Calculated properties

Q: What does PBEsol on HSE06 geometries give for a mercury atom occupying a germanium lattice site in rutile GeO2 [#136] (charge -1, spin 1/2, about D2h symmetry, nucleus: Hg with 6 O at 2.09 to 2.15 Å, part of the defect and with the most spin) (remark: the isotropic part lacks core polarization)?
A: The isotropic ¹⁹⁹Hg hyperfine coupling a is -599 MHz and the axial ¹⁹⁹Hg hyperfine coupling b (A∥ = a + 2b) is -171 MHz.

Q: What does B3LYP-D4/C-PCM give for the second intermediate in the aqueous cleavage of the Si-N bond of Si(OSi(OH)3)(OH)2-NHSiH3 (a cluster model of nitride with silica on it) by water (helped by NH3) (3 further explicit waters, etchant at 1 mol/L, associative path; at this point: adduct)?
A: The Si-N distance (bond to the leaving group) is 2.080 Å.

Task: estimate the HSE06 hybrid DFT result for a Si vacancy near the interface of SiO2 on 4H-SiC(1-100) (5.5 Å into the 4H-SiC from interface 1, at a site bonded to 4 C) (remark: one site in one model; shallow levels aren't counted; the defect moves or rebonds away from this site).
Answer: stable charge with the Fermi level at the VBM of 4H-SiC 2 e and stable charge with the Fermi level at the CBM of 4H-SiC -3 e

Task: estimate the HSE06 ΔSCF on HSE06+D3(BJ) geometries result for a Hf atom (bonded to 5 O at 1.95 to 2.24 Å and 1 F at 2.18 Å; bonded to the added F; 2.3 Å into the amorphous HfO2 from the interface) at an O vacancy with added F (charge +1; 1.0 Å into the amorphous HfO2 from the interface) in a stack of amorphous HfO2 on monolayer MoS2 (remark: atoms' shifts narrowly missed their lab check; one small model of the interface; the frozen core made Hf's shifts 21% too large in test molecules).
Answer: core-level Hf 4f binding-energy shift (relative to the mean line inside the amorphous HfO2 without the defect) -0.19 eV